crystal & theory & remark & E$_{seg}$ relative to the same defect in bulk RhAl (negative = bound) [eV] \\
\hline
migration of the complex of substitutional W and a vacancy on Rh sites along the Σ3 (111) symmetric tilt grain boundary about [1-10] in CsCl-structured RhAl & PBEsol & not checked against measurements & -0.87 \\